DFT results

gaseous Se(OMe)2⁻, doublet, anion of: dimethoxoselenium by ωB97X-D3(BJ) → Se Hirshfeld charge -0.11 e, Hirshfeld charge summed over the atoms of a single methoxo ligand -0.45 e, net Hirshfeld spin population at the Se site 0.69, Hirshfeld spin population on each methoxy ligand 0.16
gaseous Se(tBu)Cl⁻, doublet, anion of: (tert-butyl)chloroselenium by ωB97X-D3(BJ) → Se Hirshfeld charge -0.17 e, tBu group charge (Hirshfeld) -0.26 e, Cl Hirshfeld charge -0.57 e, net Hirshfeld spin population at the Se site 0.68, Hirshfeld spin population on the tert-butyl ligand 0.06, net Hirshfeld spin population at the Cl site 0.26
gaseous Se(NCO)2, name: bis(isocyanato)selenium by ωB97X-D3(BJ) → Se Hirshfeld charge 0.29 e, Hirshfeld charge on each isocyanato ligand -0.15 e
gaseous SeH(OMe)⁺, doublet, cation of: hydrido(methoxo)selenium by ωB97X-D3(BJ) → Se Hirshfeld charge 0.64 e, Hirshfeld charge of the lone H atom attached to the central Se atom 0.13 e, total Hirshfeld charge of the OCH₃ ligand 0.23 e, net Hirshfeld spin population at the Se site 0.67, Hirshfeld spin population on the terminal H atom bonded to the central Se 0.01, Hirshfeld α − β electron population of the CH3O fragment 0.32
gaseous Se(CF3)Cl⁺, doublet, cation of: chloro(trifluoromethyl)selenium by ωB97X-D3(BJ) → Se Hirshfeld charge 0.57 e, total Hirshfeld charge of the CF₃ fragment 0.21 e, Cl Hirshfeld charge 0.21 e, net Hirshfeld spin population at the Se site 0.75, Hirshfeld-integrated spin density ρs on the trifluoromethyl group 0.03, net Hirshfeld spin population at the Cl site 0.23
gaseous Se(NMe2)2⁻, doublet, anion of: bis(dimethylamido)selenium by ωB97X-D3(BJ) (remark: the ion is at best metastable) → Se Hirshfeld charge -0.17 e, Hirshfeld charge per dimethylamido ligand -0.42 e, net Hirshfeld spin population at the Se site 0.43, spin population per NMe2 group (Hirshfeld) 0.29
gaseous SeMe2, name: dimethylselenium by ωB97X-D3(BJ) → Se Hirshfeld charge 0.00 e, Hirshfeld charge on each CH3 ligand 0.00 e
gaseous Se(vinyl), name: vinylselenium by ωB97X-D3(BJ) → Se Hirshfeld charge -0.02 e, Hirshfeld group charge q(CH=CH₂) 0.02 e, net Hirshfeld spin population at the Se site 0.78, Hirshfeld spin population on the ethenyl ligand 0.22
gaseous SeMe(vinyl), name: methyl(vinyl)selenium by ωB97X-D3(BJ) → Se Hirshfeld charge 0.05 e, methyl ligand charge (Hirshfeld) 0.02 e, Hirshfeld group charge q(CH=CH₂) -0.07 e
gaseous SeH(NEtMe)⁻, doublet, in loosely held pieces, anion of: (ethylmethylamido)hydridoselenium by ωB97X-D3(BJ) → Se Hirshfeld charge -0.76 e, net Hirshfeld spin population at the Se site 0.02
gaseous SeCl3⁻, singlet, anion of: selenium trichloride by ωB97X-D3(BJ) → Se Hirshfeld charge 0.08 e, min. signed Hirshfeld charge on one Cl atom -0.45 e, most positive Hirshfeld charge on a single Cl atom -0.18 e
gaseous SeH(NMe2), name: (dimethylamido)hydridoselenium by ωB97X-D3(BJ) → Se Hirshfeld charge 0.05 e, Hirshfeld charge of the lone H atom attached to the central Se atom 0.02 e, Hirshfeld group charge q(NMe₂) -0.08 e
gaseous SeCl(NEtMe)⁺, doublet, cation of: chloro(ethylmethylamido)selenium by ωB97X-D3(BJ) (remark: the ion is at best metastable) → Se Hirshfeld charge 0.46 e, Cl Hirshfeld charge 0.08 e, sum of Hirshfeld atomic charges over the ethylmethylamido ligand 0.46 e, net Hirshfeld spin population at the Se site 0.39, net Hirshfeld spin population at the Cl site 0.06, Hirshfeld fragment spin of the N-ethyl-N-methylamido moiety 0.55
gaseous Se(CF3)Cl, name: chloro(trifluoromethyl)selenium by ωB97X-D3(BJ) → Se Hirshfeld charge 0.12 e, total Hirshfeld charge of the CF₃ fragment -0.05 e, Cl Hirshfeld charge -0.07 e
gaseous SeF5⁻, singlet, anion of: selenium pentafluoride by ωB97X-D3(BJ) → Se Hirshfeld charge 0.48 e, min. signed Hirshfeld charge on one F atom -0.32 e, most positive Hirshfeld charge on a single F atom -0.20 e
gaseous SeF2⁻, doublet, anion of: selenium difluoride by ωB97X-D3(BJ) → Se Hirshfeld charge -0.16 e, Hirshfeld charge q(F) per atom -0.42 e, net Hirshfeld spin population at the Se site 0.86, Hirshfeld spin density on each fluorine atom 0.07